Q: What does PET-OMat-S (machine-learned potential) give for N8V7W (P-3m1, #164)?
A: The wavenumber of the lowest-lying optical phonon at the Brillouin zone centre (negative if imaginary) is 55.20 cm-1.